r²SCAN0 gives a Ti-on-Al substitution in cuprous aluminum chloride in I4̄ (substitution level 1/5) a theoretical E_LUMO − E_HOMO of 3.664 eV, a total magnetic moment per cell of 1 μB and a maximum local spin moment of 0.857 μB.

hybrid DFT (HSE06) predicts that a B-on-C substitution in HgCoC₄N₄S₄ in I4̄ (with 12.5% boron) has a theoretical E_LUMO − E_HOMO of 1.563 eV, a total magnetic moment per cell of 7 μB and a maximum local spin moment of 2.839 μB.